Calculated properties

According to r2SCAN meta-GGA, Ni₄Rh₃Ir (C2/m) has a net magnetization of 0.88 Bohr magnetons per atom. At the r2SCAN+U+rVV10 level, NaAgMnI₄ (I4̄) shows a calculated direct band gap of 3.05 eV and a calculated fundamental gap including spin–orbit effects of 2.82 eV. At the r2SCAN meta-GGA level, CsTl (Fddd) shows an enthalpy of formation of -0.21 eV atom⁻¹. At the r2SCAN+rVV10 shifted to the HSE06 gap level, C14H12Cl2Cu2N6 (C2/c) shows a refractive index n (λ → ∞) of 1.97, an optical dielectric constant of 3.88, a RI at 589 nm of 2.10, a birefringence in the long-wavelength limit of 0.522, a double refraction for 589 nm light of 0.670 and a direct-transition absorption onset at α = 1 × 10⁴ cm⁻¹ of 2.75 eV.